Calculated properties

SnO2 in Fd-3m, -1.2% uniaxial strain along [110]
functional: BLYP
E_strained − E_unstrained: 0.889 meV/atom
uniaxial normal stress (compression negative): -1.487 GPa

L10 CoPt, -0.75% biaxial strain in the (001) plane
functional: OFR2
remark: doubtful
E_strained − E_unstrained: 1.883 meV/atom

CaTiP2O8 in C2/m, +1.2% biaxial strain in the (100) plane
functional: SevenNet-l3i5 (machine-learned potential)
E_strained − E_unstrained: 1.921 meV/atom
average in-plane normal stress (+ tensile, − compressive): 1.969 GPa

LiAg2TaSe4 in I-4, -4.5% uniaxial strain along [100]
functional: PBEsol
E_strained − E_unstrained: 3.793 meV/atom
uniaxial normal stress (compression negative): -1.014 GPa